Simulation summary

RPBE at r2SCAN's lattice predicts that the (B(In)–H(i)) defect complex in ZB InP (charge -1, C3v symmetry, local vibrational mode: the highest of 7 found about its light atoms, mainly a stretch of B-H) (remark: the defect has a further local mode, which wasn't calculated) has a harmonic wavenumber for a supercell of 64 lattice sites with single-k-point sampling of 2362 cm-1.
rev-vdW-DF2 predicts that the band of the symmetric C-H stretch of CH3 bonded to Ir (one mode per cell) at the reacting site after the step Pt(MeCp)Me3 → Pt(MeCp)Me2* + Me* on bare Ir(111) (1.0 nm² cell) (remark: such values missed their lab check in r2SCAN+rVV10; other bonds also changed, which the equation doesn't show; the product may have lower forms) has a harmonic frequency ω of 2911 cm-1.
DFT (PBEsol) gives the band of the bend of NH bonded to three Al (mixed with the Mo-O stretch of O bonded to Mo; the lower in wavenumber of 2 such; one mode per cell) at the reacting site after the step N-H* + MoO2Cl2 → N-MoO2Cl* + HCl on NH2/H-terminated AlN(10-10) (one NH2 on each surface Al, one H on each surface N) (0.9 nm² supercell) (remark: the product may have lower forms) a harmonic frequency ω of 970 cm-1.
rev-vdW-DF2 predicts that the band of the Si-N stretch of NH2 bonded to Hf and Si (the lower in wavenumber of 2 such; one mode per cell) at the reacting site after the step N-H* + N-Hf(NH2)3* → (N)2Hf(NH2)2* + NH3 (earlier: HfCl4 binds at N-H and loses Cl as HCl, then NH3 replaces the grafted group's Cl with NH2, releasing HCl (three times)) on (0001)-oriented β-Si3N4 with 6.0 NH2 and 6.0 NH surface species per nm² (1.5 nm² supercell) (remark: such values missed their lab check in r2SCAN+rVV10; the product may have lower forms) has a harmonic frequency ω of 742 cm-1.